Simulation summary

When PdTa<sub>8</sub> [I4/mmm, no. 139] is calculated with hybrid DFT (HSE06), the ΔE<sub>f</sub> is -0.13 eV atom⁻¹.